First-principles data

Task: estimate the HSE06 result for tetragonal Sr3Sc2O5S (space group P4/mmm, #123) (+0.75% biaxial strain parallel to (001)).
Answer: theoretical band gap 4.7 eV

Q: What does WC give for Mg2SiTe4 (space group I-42m)?
A: The theoretical band gap is 1.5 eV.

Q: What does r2SCAN give for GeSiCSn (space group P3m1) (at 5 GPa)?
A: The theoretical band gap is 0.0 eV.

In experiments on unstrained CdS (β), the band gap is 2.5 eV (single crystal).
Task: estimate the HSE06 result for rock salt CdS (+0.5% strain applied along the [111] axis).
Answer: theoretical band gap 0.9 eV

Task: estimate the HSE06 result for cubic Tl2KGaF6 (space group Fm-3m, #225).
Answer: theoretical band gap 6.0 eV

Task: estimate the HSE06 result for orthorhombic PbLaNaSeTe2 (space group Cmcm, #63).
Answer: theoretical band gap 1.6 eV

Q: What does HSE03 give for tetragonal NbVAu2 (space group P4/mmm, #123) (-0.75% biaxial strain parallel to (110))?
A: The theoretical band gap is 0.0 eV.

Q: What does HISS give for orthorhombic BaV2O6 (space group C222, #21)?
A: The theoretical band gap is 5.3 eV.

Task: estimate the r2SCAN result for cubic TaMnCoAl (space group F-43m, #216) (at 1.5 gigapascals).
Answer: theoretical band gap 0.4 eV

Task: estimate the GW (G0W0 from r2SCAN) result for CsRb3Sb2F10 (space group Amm2).
Answer: theoretical band gap 7.9 eV

Q: What does r2SCAN+D3(BJ) give for trigonal NaSi (space group P3m1, #156)?
A: The theoretical band gap is 0.0 eV.

Task: estimate the HSE06 result for orthorhombic BaTiMnAs2O (space group Pmmm, #47).
Answer: theoretical band gap 0.0 eV

Task: estimate the LDA result for tetragonal ZrPtGa5 (space group P4/mmm, #123).
Answer: theoretical band gap 0.0 eV

In experiments on unstrained VSi2 (P6222), the band gap is 0 eV (a metal, no gap).
Task: estimate the WC result for C40 VSi2 (-1.2% strain applied along the [11-20] axis).
Answer: theoretical band gap 0.0 eV

Task: estimate the HSE06 result for rhombohedral ordered Sn0.4Ge0.6S0.4Se0.6 (space group R3m, #160) (-0.75% strain applied along the [0001] axis).
Answer: theoretical band gap 0.3 eV

Experiment gives unstrained Ir (fcc, Fm-3m) a band gap of 0 eV (a metal, no gap).
Q: What does optB88-vdW give for hcp Ir (space group P63/mmc, #194) (+2.4% biaxial strain parallel to (11-20))?
A: The theoretical band gap is 0.0 eV.

Q: What does r2SCAN give for trigonal ordered ScIn0.5Ga0.5O3 (space group P-3m1, #164) (-1% strain applied along the [0001] axis)?
A: The theoretical band gap is 2.7 eV.

Q: What does rSCAN give for cubic LiTl2AlCl6 (space group Fm-3m, #225)?
A: The theoretical band gap is 4.6 eV.

Q: What does HSE03 give for tetragonal CaGa2SiN4 (space group I-42m, #121) (at 12 gigapascals)?
A: The theoretical band gap is 3.3 eV.

Task: estimate the LDA result for BaSrPdGa (space group R3m) (at 2 GPa).
Answer: theoretical band gap 0.0 eV

Q: What does B3PW91 give for monoclinic Sr2HgO2Cl2 (space group C2/m, #12) (+0.5% biaxial strain parallel to (001))?
A: The theoretical band gap is 5.3 eV.

Task: estimate the HSEsol result for monoclinic CuHg2GaTe2S2 (space group C2, #5).
Answer: theoretical band gap 0.8 eV

Task: estimate the HISS result for rhombohedral ordered In0.25Ga0.75P0.75Sb0.25 (space group R3m, #160).
Answer: theoretical band gap 0.7 eV

Q: What does OFR2 give for orthorhombic NiGe (space group Pnma, #62)?
A: The theoretical band gap is 0.0 eV.